When a 2-atom Mo cluster on α-cristobalite SiO2(101) with 4.9 NH2 per nm² (lowest form found, unreacted with the surface) is calculated with HSE06+D3(BJ)//r2SCAN+rVV10 (remark: the same calculation in r2SCAN+rVV10 missed its lab check; may include a change of the surface itself; the program warned about an electronic state; the surface is metastable, as it has a lower form), the energy released per atom when isolated adatoms aggregate into the cluster (positive if exothermic) is 1.26 eV and the detachment energy of one atom to an isolated adatom is 2.52 eV.

We ran HSE06 on r2SCAN geometries on a Zn atom (bonded to 4 O and 1 H; to 4 O without the defect; 1.94 Å from the defect) at interstitial H (charge -1; as H on metal; nearest metals In at 1.8 Å, Zn at 1.9 Å, Zn at 2.1 Å, Zn at 2.3 Å and In at 3.2 Å) in a-InGaZnO₄ cooled at a rate of 3 × 10¹² K/s (remark: such values missed their lab check; a learned potential made the glass; usually not the lowest form at this charge; includes a lasting rearrangement of the glass) and found that its electric quadrupole interaction constant C_Q(⁶⁷Zn) is 11.0 MHz.

When an unsupported 8-cation-layer (101) slab cleaved from ferroelectric o-HfO₂ (Pca21) (polar axis c, with 1 × (Cl⁻ added on the positive face and H⁺ added on the negative face) per 36 Å² cell) is calculated with r2SCAN+rVV10 (remark: the same calculation in HSE06 missed its lab check; sensitive to the arrangement of H; the k-mesh can miss a band edge), the ionisation energy from the bulk band edge (polarisation's positive face) is 7.50 eV and the E_vac − E_VBM(bulk) at the negative polar surface is 6.12 eV.

We ran optB88-vdW//rev-vdW-DF2 on the reaction SiF* + H* → HF* + Si* on Ru(0001) (remark: the same calculation in rev-vdW-DF2 missed its lab check) and found that its reaction barrier referenced to the separately adsorbed reactants is 2.41 eV.

When cyclo[CH₂CH₂CH₂CHCHCH]* on Rh(111) is calculated with rev-vdW-DF2 (remark: this method missed its lab check), the formation energy relative to CH₄(g) and H₂(g) is 3.86 eV.

When SiH₄* → SiH₃* + H* on Mo(110) precovered with 2.9 (CH₃)₃CN/nm² (1.75 nm² cell) is calculated with r2SCAN+rVV10//rev-vdW-DF2 (remark: not checked against measurements; it may split as it lands; an adsorbed state may be short-lived), the ΔE of reaction with adsorbates at infinite separation is -0.45 eV.

We ran transition-state theory on RPBE with PBEsol's prefactor on one adsorbed Cu atom at a step along the close-packed direction of Cu(100) with an alternating Cu–Mn edge (remark: the same calculation in r2SCAN+rVV10 missed its lab check on barriers; the added element's arrangement is assumed; the prefactor is assumed, and may be tenfold off) and found that its per-path rate constant for interlayer exchange down the step at 25 °C is 230000 s⁻¹, its per-path rate constant for interlayer exchange down the step at 100 °C is 6.4e+06 s⁻¹, its per-path rate constant for interlayer exchange down the step at 250 °C is 2.9e+08 s⁻¹ and its per-path rate constant for interlayer exchange down the step at 400 °C is 2.4e+09 s⁻¹.

When the etch step (*Si)2(*SiF)SiF + HF(g) → (*Si)2SiF2 + *SiHF (HF breaking the Si-Si dimer bond; doped with P; P in place of a subsurface Si, two bonds from the site) on Si(100)-(2×1), with one F on each dimer atom (1.18 nm² cell) is calculated with HSE06-D3(BJ)//r2SCAN+rVV10 (remark: a state is metallic, and so sensitive to the k-mesh; for very heavy doping, and the dopant's effect is uncertain by about 0.1 eV; its electronic state is in doubt; its k-points omit Γ, so the gap may be too wide), the calculated band gap of the thin slab with adsorbed products, including surface states is 0.00 eV.

When few-layer MoS₂ (N = 4) with AbA BaB AbA BaB stacking order (sites lettered from the bottom, anions in capitals) is calculated with r2SCAN+rVV10 (remark: not checked against measurements), the binding energy per interface between layers is 22.28 meV Å⁻², the potential step ΔV (upper minus lower vacuum) is 0.0 mV and the vertical electric polarisation P_2D (upwards taken as positive) is 0.000 pC/m.

When the gas-phase reaction VCl3I → VCl3 + I is calculated with a collision-limit estimate on r2SCAN-D4//PBE0-D3(BJ) (remark: not checked against measurements), the upper-limit estimate of log10(k∞ / s⁻¹) at T = 200 °C is -5.3, the upper-limit estimate of log10(k∞ / s⁻¹) at T = 300 °C is -1.5 and the upper-limit estimate of log10(k∞ / s⁻¹) at T = 400 °C is 1.2.

When the etch step O2(g) → O (on 1 Ir) + O (on 3 Ir) (O2 breaking its O-O bond) on bare Ir(111) (1.02 nm² cell) is calculated with r2SCAN+rVV10, the ZPE(TS) − ZPE(adsorbed state) is -0.04 eV, the ΔZPE‡ (separated reactants → TS) is 0.01 eV, the ZPE correction to E_ads before reaction is 0.05 eV and the ΔZPE of reaction (separated reactants → product) is 0.03 eV.

When the reaction MoO2(NH2)Cl* → MoO2(NH)Cl* + H* on Mo/N-terminated β-Mo2N(001) is calculated with harmonic transition-state theory on r2SCAN+rVV10//rev-vdW-DF2 (remark: the same calculation in rev-vdW-DF2 missed its lab check on barriers; the program warned about an electronic state), the log10 of the reverse rate constant in s⁻¹ at 300 °C, per site at unit coverages is 2.6.